Sc-for-S substitution in a freestanding 2H-phase MoS2 monolayer was studied in rev-vdW-DF2 (remark: a lower bound, as the guest's own compounds aren't counted; not checked against measurements), where its formation energy when neutral (Mo-rich, with Sc from hcp Sc) equals 0.44 eV and its formation energy when neutral (S-rich, with Sc from hcp Sc) equals 1.78 eV.
An Au-for-Zn substitution in zinc-blende ZnS was studied in HSE06 (remark: spin-orbit coupling matters here, and is left out; less sure for a partly filled d or f shell; the host's gap may be too narrow), where its transition level above valence band (+1/0) equals 0.29 eV, its transition level below conduction band (+1/0) equals 3.09 eV, its transition level above valence band (0/-1) equals 1.06 eV and its transition level below conduction band (0/-1) equals 2.31 eV. Experiment gives ZnS (phase not stated) a defect level above the valence band of 1200 meV (for Au, acceptor).
Within LAK on r2SCAN geometries, an O atom (bonded to 3 Ga at 1.86 to 1.97 Å) in Ga2O3 with an amorphous structure (defect-free, quenched sample 7) (remark: such values missed their lab check; a learned potential made the glass) is found to have a quadrupole coupling C_Q of ¹⁷O of 6.13 MHz.
A C-for-Zn substitution in MgZnO2 (space group Pmc21) (an ordered alloy) was studied in HSE06 (remark: this charge state isn't settled), where its distance from the C atom to its nearest neighbour, O (charge +2) equals 1.42 Å, its displacement of the C atom from the lattice site (charge +2) equals 0.03 Å, its distance from the C atom to its nearest neighbour, O (charge 0) equals 1.28 Å and its displacement of the C atom from the lattice site (charge 0) equals 1.35 Å.
A C atom (in a molecule with no bond to the surface; bonded to 3 H and N; one of 8 alike) of intact adsorbed Ti(NMe2)4 on β-Si3N4(0001) with 6.0 NH2 and 6.0 NH per nm² (coverage 0.67 per nm²) was studied in HSE06 ΔSCF on r2SCAN+rVV10 geometries (remark: not checked against measurements), where its core-level C 1s binding-energy shift (relative to C bonded to 3 H and N in gaseous Ti(NMe2)4, a mean over 8 such atoms) equals -0.91 eV.
Within PBEsol ΔSCF on r2SCAN+rVV10 geometries, an N atom (in C2H8NSi; bonded to 2 C and Si, and to Al of the surface) of reacted SiH3(NMe2) (split into C2H8NSi (on Al and N) and H (on Al)) on clean (10-10)-oriented AlN surface (coverage 1.08 per nm²) (remark: its lab check passed, but had no case like this; other products may be lower) is found to have a core-level N 1s binding energy (from the vacuum level of the adsorbate-free surface, calibrated to one measured line) of 404.94 eV and a core-level N 1s binding-energy shift (relative to the substrate's own line) of 3.59 eV.
Within r²SCAN, vacancy-assisted diffusion of substitutional In on Nb sites in Nb (path: the lowest for long-range travel) (remark: a rival form or path lies close; the same calculation in PBEsol missed its lab check) is found to have a migration volume (positive if pressure raises the barrier) of 0.0 Å³, a slope of the migration barrier with tensile biaxial strain in the (110) plane (minimum over orientations) of -84 meV/%, a slope of the migration barrier with tensile biaxial strain in the (110) plane (maximum over orientations) of 54 meV/%, a slope of the migration barrier with tensile strain under uniaxial stress along [100] (minimum over orientations) of -28 meV/% and a slope of the migration barrier with tensile strain under uniaxial stress along [100] (maximum over orientations) of 14 meV/%.
Within r²SCAN, a vacancy of Sb next to interstitial H in zinc-blende GaSb (space group F-43m) (charge +2, C3v symmetry, local vibrational mode: the highest of 2, mainly a stretch of Ga-H) is found to have a harmonic wavenumber of 1740 cm-1, a harmonic wavenumber (64-site cell, one k-point) of 1731 cm-1 and a harmonic wavenumber (D in place of the defect's H) of 1239 cm-1.